DFT-r2SCAN gives inverse perovskite Ba$_3$GeO (space group #62) a modulus of rigidity (G) of 22 GPa and a Young modulus of 56 GPa.
DFT-r2SCAN gives the (310) surface of antiperovskite Er3TlC (space group Pm-3m) an E$_{vac}$ − E$_F$ of 3.02 eV.
DFT-HSE06 predicts that monoclinic CaIn$_2$F$_8$ (space group #14) has a calculated min. direct gap of 6.52 eV.
DFT-r2SCAN predicts that monoclinic ScTa$_5$C$_5$ (space group #12) has a magnetic moment of 0.00 μB/atom.
an independent-particle absorption spectrum (r²SCAN, shifted to HSE06's gap) gives orthorhombic ZnInAlO$_4$ (space group #63) a calculated energy of the absorption threshold above the fundamental gap of 0.48 eV, an optical anisotropy Δn (589 nm) of 0.028 and an index of refraction at 589 nm of 1.87.
DFT-PBEsol gives La2Te (space group R-3m) a formation energy from the elements of -0.83 eV atom⁻¹.
r²SCAN, quasi-harmonic to first order predicts that rhombohedral LaTi$_4$S$_8$ (space group #166) has a direction-averaged linear expansion coefficient α$_L$(300 K) computed with the r2SCAN functional of 10.8 ppm/K, a r²SCAN mean coefficient of linear thermal expansion (CLTE) between 300 and 1000 K of 12.1 ppm/K, a r2SCAN Grüneisen parameter γ at 300 K of 1.08 and a constant-volume thermal pressure coefficient at 300 K from the r2SCAN functional of 1.87 MPa/K.
AMSET without the carriers' screening of phonons (r²SCAN's bands fitted to HSE06's, with spin-orbit coupling) gives AgCuCdSiTe4 (space group I-4) an n-type Seebeck coefficient S (10¹⁹ cm⁻³, 600 K, AMSET) of -202 μV K⁻¹, an electron POP scattering rate at 600 K (undoped crystal) of 32.2 per ps and a ratio of POP to total scattering rate for electrons in the pristine crystal at T = 600 K of 90 %.
DFT-r2SCAN predicts that rhombohedral Cd$_5$Se$_4$S (space group #160) has a calculated band gap of 1.05 eV.
DFT-r2SCAN gives tetragonal ScAgIn$_2$ (space group #123) a formation energy from the elements of -0.36 eV atom⁻¹.
DFT-r2SCAN predicts that tetragonal Ce$_2$BiN (space group #129) has a calculated band gap of 0.00 eV.
the Bethe-Salpeter equation (on r²SCAN's bands) predicts that orthorhombic TiSnO$_4$ (space group #65) has a BSE-calculated electron–hole binding energy of the lowest-lying spin-singlet exciton of 0.379 eV, a singlet–triplet energy gap ΔE$_{ST}$ of 17.9 meV and an energy spacing from the lowest singlet exciton (S$_1$) to the first nondark one of 379 meV.